First-principles data

Task: estimate the r2SCAN+U result for Ba3AcMn2O8 in Amm2.
Answer: nearest neighbours (Mn–O) 1.91 Å, nearest neighbours (Ac–O) 2.60 Å and nearest neighbours (Ba–O) 2.66 Å

Task: estimate the r²SCAN result for SrCdGa3 in I-4m2.
Answer: nearest neighbours (Ga–Ga) 2.51 Å, nearest neighbours (Cd–Ga) 2.71 Å and nearest neighbours (Sr–Ga) 3.38 Å

Task: estimate the r2SCAN+U result for KEuFeO3 in Cmcm.
Answer: nearest neighbours (Fe–O) 1.87 Å, nearest neighbours (Eu–O) 2.39 Å and nearest neighbours (K–O) 2.92 Å

Q: What does r2SCAN+rVV10 give for Ba3Zn2Bi2Sb2 in C2/m?
A: The nearest neighbours (Zn–Sb) is 2.78 Å, the nearest neighbours (Zn–Bi) is 2.86 Å and the nearest neighbours (Ba–Bi) is 3.42 Å.

Task: estimate the r2SCAN+U result for CsCrF3 in I4/mcm.
Answer: nearest neighbours (Cr–F) 1.96 Å and nearest neighbours (Cs–F) 3.07 Å

Task: estimate the r²SCAN result for NiPt5 in P4/mmm.
Answer: nearest neighbours (Ni–Pt) 2.60 Å and nearest neighbours (Pt–Pt) 2.76 Å

Task: estimate the r²SCAN result for AgBiVO5 in P-1.
Answer: nearest neighbours (V–O) 1.65 Å, nearest neighbours (Ag–O) 2.10 Å and nearest neighbours (Bi–O) 2.12 Å

Q: What does r²SCAN give for V in Pmma?
A: The nearest neighbours (V–V) is 2.45 Å.

Q: What does r²SCAN give for Ti6TaIn5 in Cmmm?
A: The nearest neighbours (Ti–Ta) is 2.90 Å, the nearest neighbours (Ti–In) is 2.91 Å and the nearest neighbours (In–In) is 2.99 Å.

Task: estimate the r²SCAN result for Ag2GaS3 in Imm2.
Answer: nearest neighbours (Ga–S) 2.26 Å and nearest neighbours (Ag–S) 2.46 Å

Task: estimate the r²SCAN result for Ta6V7 in R-3m.
Answer: nearest neighbours (V–V) 2.49 Å and nearest neighbours (Ta–Ta) 2.55 Å

Task: estimate the r²SCAN result for Lu2CoGa3 in P-3m1.
Answer: nearest neighbours (Co–Co) 2.40 Å, nearest neighbours (Co–Ga) 2.41 Å, nearest neighbours (Lu–Co) 2.83 Å and nearest neighbours (Lu–Ga) 2.89 Å